{"formula": "orthorhombic ordered Ge0.25Si0.75O2", "sg": "Cmmm", "case": "V_O[0] (site 3 of 3), 24-atom supercell", "xc": "DFT-PBE", "average outward breathing displacement of the defect's nearest neighbours [angstrom]": -0.172, "maximum displacement of a host atom from its unrelaxed position [angstrom]": 0.691}
{"formula": "W5S6Se4", "sg": "Cm", "case": "neutral S vacancy (site 5 of 6), 30-atom cell", "xc": "PBE+D3(BJ)", "average outward breathing displacement of the defect's nearest neighbours [angstrom]": -0.036, "maximum displacement of a host atom from its unrelaxed position [angstrom]": 0.100}
{"formula": "orthorhombic ordered SnS1.5Se0.5", "sg": "Imm2", "case": "V_Se[0], 24-atom supercell", "xc": "DFT-PBE", "average outward breathing displacement of the defect's nearest neighbours [angstrom]": 0.112, "maximum displacement of a host atom from its unrelaxed position [angstrom]": 0.431}
{"formula": "BaSr2Ti3O9", "sg": "P4/mmm", "case": "neutral Ti vacancy (site 1 of 2), 30-atom cell", "xc": "DFT-PBEsol", "average outward breathing displacement of the defect's nearest neighbours [angstrom]": 0.102, "maximum displacement of a host atom from its unrelaxed position [angstrom]": 0.188}